Calculated properties

1. CsLuSeS (space group P2₁/m), (2,2) superlattice: r2SCAN ρ_calc 5.869 g/cm3, mean NN distance 2.936 Å, length of lattice vector a 9.443 Å, cell parameter along the b axis 4.083 Å, c-axis lattice parameter 12.53 Å, angle β between the conventional lattice vectors a and c 101.2 deg
2. HfZrN (space group Cmmm), 1 + 1 superlattice: PBEsol mean atomic volume 15.4 A^3/atom